Simulation summary

compound & symmetry & case & functional & result \\
\hline
hexagonal LuPPt & P-6m2, hexagonal & (0001) surface & r²SCAN & work function 2.50 eV \\
triclinic ordered NiGe₀.₁₂₅Si₀.₈₇₅ & P-1, triclinic & (001) surface, spin-unpolarized & r²SCAN & surface energy 1.85 J/m² \\
ZrPt5Si & P4/mmm & - & r²SCAN & shear modulus 88 GPa; Young's modulus 235 GPa \\
monoclinic CaLaLiO₆W & P2₁, monoclinic & - & HSE & calculated least direct gap 4.96 eV \\
monoclinic CN₄Sc₃ThZr & P2₁/m, monoclinic & - & r²SCAN & density 6.64 g/cm³; energy above competing phases 95 meV/atom; cohesive energy 6.81 eV/atom; states at Fermi level 0.14 per eV per atom \\
Mg2InIrTeO8 & C2 & - & r²SCAN & magnetic moment 0.00 μB per atom \\
triclinic N₄ScTi₅ & P-1, triclinic & (111) surface & r²SCAN & surface energy 1.71 J/m² \\
wurtzite AlP & P6₃mc, hexagonal & - & the study of doping limits (r²SCAN, against HSE06's band edges) & p-type doping limit above the valence-band top -0.32 eV; n-type doping limit below the conduction-band bottom -0.52 eV \\
orthorhombic Bi₂O₁₃V₄ & Cmc2₁, orthorhombic & - & HSE & calculated band gap 2.36 eV \\
tetragonal Se₂Si & I-42d, tetragonal & arsenic replacing selenium & the study of a defect (r²SCAN+rVV10, against HSE06's band edges) & defect's formation energy in mid-gap, under the growth that favours it 0.94 eV \\
orthorhombic Cu₂GeMgSe₄ & Pmn2₁, orthorhombic & - & HSE & calculated band gap 1.37 eV \\
monoclinic Fe₄Lu₃Si₈Tb & Pm, monoclinic & face: (1 0 0) & r²SCAN & share of the equilibrium shape on {100} 16 % \\